Calculated properties

PBEsol predicts that the Ba-Rh-Sn compound BaRh2Sn (#166) has an average DOS within approximately ±0.2 eV of the Fermi level of 0.710 states/eV per atom and an average band velocity magnitude at EF of 4.315 10⁵ m/s.
TM gives CuPtCo2O4 (P2/m) an average DOS within approximately ±0.2 eV of the Fermi level of 0.278 states/eV per atom.